DFT results

Formula, Symmetry, Theory, Result
F4N2NiO2, "P-1, #2", DFT-HSE06, theoretical direct band gap 2.28 eV
F23H6Li6O3V3Zn, "R3, #146", DFT-HSE06, theoretical direct band gap 5.81 eV; ρ 1.15 g/cm³; E_compound − E_competing phases 36 meV/atom
B5C2, "Aea2, #41", DFT-HSE06, theoretical direct band gap 4.18 eV
La2CuTiO6, C2/c, DFT-HSE06, theoretical direct band gap 3.42 eV; ρ 6.64 g/cm³; E_compound − E_competing phases 77 meV/atom